- bare Mo(110) vs. amorphous Si₃N₄, NH₂ and NH densities 4.3 and 4.3 nm⁻², initial uptake of MoCl5 after the inhibitor benzaldehyde (100 Pa; a layer with a one-molecule gap in each cell wherever it stays), under 10 Pa of precursor: transition-state theory on optB88-vdW//r2SCAN+rVV10 (no better than guessing on published processes) (remark: r2SCAN+rVV10 missed its lab check on sticking probabilities; first steps on ideal surfaces, not a film's selectivity; one patch of a glass that a learned potential made; the slab has a lower form; this approach missed its lab check on selectivity; uptake on Mo(110) may be too high; uptake on Si3N4 may be too high) log10 uptake rate on Mo(110) minus log10 uptake rate on Si₃N₄ at 250 °C 0.0, log10 uptake rate on Mo(110) minus log10 uptake rate on Si₃N₄ at 400 °C 0.0, log10 uptake rate on Mo(110) minus log10 uptake rate on Si₃N₄ at 550 °C 0.4